Simulation summary

According to HSEsol, Hg3MgSeTe3 (space group R3m) (keeping the MgCd3SeTe3 lattice) has a computed band gap E_g of 0.3 eV.